DFT results

[DFT (PBE)] orthorhombic MgTi2O5 (magnesium dititanate) (space group Cmc21): relative total energy (Cmcm phase taken as zero) = 21.74 meV/atom
[RPBE] cubic NiFe3 (space group Pm-3m), fixed Fe3Pt cell: density of states within about 0.2 eV of the Fermi energy = 1.261 states/eV per atom, spin polarization near the Fermi level = -75.54 %, largest on-site spin moment = 2.768 Bohr magnetons
[DFT (PBEsol)] orthorhombic tridymite (silicon(IV) oxide) (space group C2221), (001) plane strained biaxially by +2%: maximum first-shell O–neighbour separation r_max = 1.620 Å, (001) out-of-plane strain = 0.224 %
[DFT (LDA)] GaAlNP (space group P3m1), +2% uniaxial strain along [0001] (remark: without LO-TO splitting): top zone-centre optical mode = 536 cm-1